DFT results

- Ba₂IrO₄ (I4/mmm, No. 139), -1.5% uniaxial strain along [110]: r²SCAN (remark: without LO-TO splitting) highest phonon wavenumber at q = 0 (without LO–TO splitting) 575 1/cm